Crystal  Space group  Method  Remark  Result
AuGaTe₂  P1, No. 1  rVV10  -  E_form -0.10 eV atom⁻¹
SnSiO₄  P6₃, No. 173  LDA  doubtful: it includes the strain energy of another functional's geometry  alloy formation enthalpy from the P6322 parent compounds SiO₂ and SnO₂ 4.358 meV/atom
Sn₄GeTe₅  I4, No. 79  r2SCAN  -  volume per atom 31.7 Å³/atom
Cs₂Ag₂HfSe₂S₂  C2, No. 5  LDA  doubtful: it includes the strain energy of another functional's geometry  alloy formation enthalpy from the C222 parent compounds Cs₂Ag₂HfSe₄ and Cs₂Ag₂HfS₄ 2.130 meV/atom